Calculated properties

formula & symmetry & functional & remark & result \\
\hline
Y$_{2}$CuZn$_{4}$Al$_{3}$ & P$\bar{4}$m2 & DFT-r2SCAN & - & cell volume per atom 17.9 Å3/atom \\
Tl$_{3}$OsF$_{8}$ & P6$_{3}$mc & DFT-r2SCAN & - & Bader volume averaged over Tl sites 28.5 Å³; Bader volume averaged over Os sites 10.5 Å³; Bader volume averaged over F sites 14.8 Å³ \\
CaCr(PO4)2 & C2/m & r2SCAN+U shifted to the HSE06 gap & - & refractive index n for 589 nm light polarised at 22° to the c axis 1.76; refractive index for 589 nm light polarised parallel to the b-axis 2.11; RI at 589 nm (vibration direction 25° from a) 2.70 \\
Ru(Se$_{2}$O$_{5}$)(SeO$_{4}$) & Cc & DFT-r2SCAN & - & Bader volume averaged over Ru sites 10.8 Å³; Bader volume averaged over Se sites 13.8 Å³; Bader volume averaged over O sites 15.4 Å³ \\
HfMnCo$_{2}$Ir$_{2}$Ga$_{2}$ & P$\bar{4}$m2 & DFT-r2SCAN & - & stiffness matrix element C$_{11}$ 324 GPa; stiffness matrix element C$_{12}$ 97.2 GPa; stiffness matrix element C$_{13}$ 171 GPa; stiffness matrix element C$_{33}$ 266 GPa; stiffness matrix element C$_{44}$ 120 GPa; stiffness matrix element C$_{66}$ 52.1 GPa \\
CaVSi$_{4}$O$_{11}$ & Pna2$_{1}$ & r2SCAN+U shifted to the HSE06 gap & - & direct-transition absorption onset at α = 1 × 10⁴ cm⁻¹ 6.78 eV; calculated absorption onset relative to the band gap 1.96 eV; direct-transition absorption onset at α = 10 × 10⁴ cm⁻¹ 6.82 eV; direct-transition absorption coefficient α(589 nm) 0.00 per μm; ideal solar cell efficiency η (thickness L = 0.5 μm, direct absorption) 0.0 % \\
ScAu$_{2}$Al$_{2}$ & I4/mmm & DFT-r2SCAN & - & Sc 3d PDOS at E$_{F}$ (states/eV/Sc atom) 1.02; Au 5d PDOS at E$_{F}$ (states/eV/Au atom) 0.11; Al 3p PDOS at E$_{F}$ (states/eV/Al atom) 0.52 \\
BiTiS$_{2}$ & P3m1 & r2SCAN+rVV10 & - & real part ε$_{1}$ of the complex permittivity for 633 nm light -1.6; ε$_{2}$ at 633 nm 9.6 \\
Er$_{6}$Zn$_{23}$Ge & Fm$\bar{3}$m & DFT-r2SCAN & - & Er 5d PDOS at E$_{F}$ (states/eV/Er atom) 0.80; Zn 3d PDOS at E$_{F}$ (states/eV/Zn atom) 0.009; Ge 4s PDOS at E$_{F}$ (states/eV/Ge atom) 0.007; Ge 4p PDOS at E$_{F}$ (states/eV/Ge atom) 0.24 \\
Ba2ZnNbO6 & #225 & DFT-r2SCAN & - & DOS(E$_{F}$) 0.48 per eV per atom \\
SmAlGe & I4$_{1}$md & DFT-r2SCAN & - & absorptance averaged over the solar spectrum in the opaque limit 45 %; luminous transmittance T$_{lum}$ for a 10 nm thin film 25 %; bandwidth of hyperbolic dispersion 0.00 eV; average interband contribution to Im(ε) in the 800–2500 nm range 42 \\
Na$_{2}$RhH$_{5}$ & Pnma & r2SCAN shifted to the HSE06 gap & - & direct-transition absorption onset at α = 1 × 10⁴ cm⁻¹ 4.14 eV; calculated absorption onset relative to the band gap 0.18 eV; direct-transition absorption onset at α = 10 × 10⁴ cm⁻¹ 4.23 eV; direct-transition absorption coefficient α(589 nm) 0.00 per μm; ideal solar cell efficiency η (thickness L = 0.5 μm, direct absorption) 0.0 % \\
Co$_{2}$Ni$_{6}$Rh & C2/m & DFT-r2SCAN & - & DOS(E$_{F}$) 0.93 per eV per atom \\
Tl$_{3}$Cd$_{2}$F$_{7}$ & I4/mmm & DFT-r2SCAN & - & in-plane (ab) electron effective mass 0.59 mₑ; electron mass parallel to the c-axis 3.9 mₑ \\
Ag$_{7}$SeS$_{2}$F$_{2}$ & Imm2 & DFT-r2SCAN & - & fluorine electric field gradient (V$_{zz}$) -1.39 ×10²¹ V/m²; EFG asymmetry parameter η at the F site 0.29 \\
Tb3CuAl3Ge2 & P-62m & DFT-r2SCAN & - & average net Bader charge per Tb atom 1.42 e; average net Bader charge per Cu atom -1.66 e; average net Bader charge per Al atom 0.48 e; average net Bader charge per Ge atom -2.02 e \\
Ca$_{5}$In$_{4}$Ge & P4/mmm & DFT-r2SCAN & - & Ca 3d PDOS at E$_{F}$ (states/eV/Ca atom) 0.28; In 5s PDOS at E$_{F}$ (states/eV/In atom) 0.048; In 5p PDOS at E$_{F}$ (states/eV/In atom) 0.45; Ge 4s PDOS at E$_{F}$ (states/eV/Ge atom) 0.042; Ge 4p PDOS at E$_{F}$ (states/eV/Ge atom) 0.60 \\
PrBi & Fm$\bar{3}$m & r2SCAN+rVV10 & - & total DOS at the Fermi energy calculated with SOC 0.17 per eV per atom \\
SrPaO$_{2}$N & I4/mcm & DFT-r2SCAN & - & ΔE(VB1–VB2) 1.16 eV \\
Y$_{2}$Ni$_{3}$ZnGa$_{4}$ & P$\bar{4}$m2 & DFT-r2SCAN & metallic, and in good metals electrons carry most of the heat & bulk modulus divided by modulus of rigidity 2.96; longitudinal sound velocity 4.82 km/s; v$_{t}$ 2.33 km/s; v$_{m}$ 2.62 km/s; Debye temperature θ$_{D}$ 307 K; lower limit of lattice thermal conductivity 0.82 W/mK \\
Co$_{2}$RhS$_{4}$ & Imma & DFT-r2SCAN & - & shortest Co–S distance 2.25 Å; shortest Rh–S distance 2.35 Å \\
Hf$_{5}$ZrC$_{6}$ & C2/m & DFT-HSE06 & - & calculated bandgap energy 0.00 eV \\
CsCaAs & P4/nmm & r2SCAN+rVV10 & - & in-plane (ab) electron effective mass 0.45 mₑ; electron mass parallel to the c-axis 1.1 mₑ \\
C4H6AgN3O5 & Pnma & r2SCAN+rVV10 & - & ΔE(VB1–VB2) 0.00 eV \\